Simulation summary

Compound & Space group & Theory & Voigt–Reuss–Hill shear modulus [GPa] & Isotropic Young's modulus in the Voigt–Reuss–Hill (VRH) scheme [GPa] & Elastic stiffness coefficient c11 [GPa] & Elastic stiffness coefficient c12 [GPa] & Elastic stiffness coefficient c13 [GPa] \\
\hline
CdBeSeTe & P3m1, No. 156 & GGA-PBEsol & 23.76 & 62.21 & 82.78 & 36.89 & 33.25 \\